Formula  Symmetry  Case  Method  Density of states N(E) averaged over approximately E<sub>F</sub> ± 0.2 eV [states/eV per atom]
Sc<sub>4</sub>NS(010) surface  C2/m  8.4 Å thick film  GGA-PBEsol  1.007